Computed values

Crystal	Symmetry	System	Theory	Remark	Result
BeZn2Te2Se	Cm, no. 8	-	PBEsol	-	B0 57 GPa
fluorite-type PtSn2	-	Pd-for-Sn substitution, substituted fraction x = 1/16	BEEF-vdW	doubtful: it includes the strain energy of another functional's geometry	energy of substitution 0.03 eV
TiV5W2	I4/mmm, no. 139	Hf-for-Ti substitution, substituted fraction x = 1/4	r2SCAN+D3(BJ)-ATM	-	mean density of states in a window of roughly ±0.4 eV centred on EF 1.337 states/eV per atom
(10-10)-oriented Ni3Ga2Al surface	P-3m1, no. 164	thickness t = 10.5 Å	HSE06	doubtful: it includes the strain energy of another functional's geometry	surface energy 1.74 J/m^2
(100)-oriented CoAuCu4Sn6 surface	C2/m, no. 12	thickness t = 18.7 Å	SG4	-	work function Φ 4.40 eV
SrAgCrTe3	P21/m	(010) surface, 6.3 Å film	r2SCAN+rVV10	-	work function Φ 4.24 eV
(110)-oriented RhPtNiGa surface	F-43m, no. 216	thickness t = 4.2 Å	N12	-	magnetic moment 0.26 μ_B/atom
BaIrSbO6	P312, no. 149	-	PBEsol	-	heat of formation -1.60 eV per atom